{"compound": "intermetallic Ta3WRu2", "space_group": "P4/mmm, No. 123", "method": "DFT (r2SCAN)", "electronic DOS in a window of about ±0.2 eV centered on the Fermi energy [states/eV per atom]": 0.673}